Computed values

TlCaPO4 (No. 11) by r2SCAN+rVV10 -> CBM effective mass 0.81 m_e
AgPtGaO4 (Imma) by DFT-r2SCAN -> CBM effective mass 0.56 m_e
CaMo3O(PO4)3 (No. 11) by r2SCAN+U -> CBM effective mass 1.20 m_e
Na2BO2(OH) (No. 62) by DFT-r2SCAN -> CBM effective mass 0.52 m_e
C11H12ClN3S2 (No. 2) by r2SCAN+rVV10 -> CBM effective mass 5.20 m_e
KSrAsCl6 (P312) by r2SCAN+rVV10 -> CBM effective mass 1.80 m_e
Ag3CuSe2 (No. 214) by DFT-r2SCAN -> CBM effective mass 0.12 m_e
C11H14ClN3O2S (P-1) by r2SCAN+rVV10 -> CBM effective mass 12.00 m_e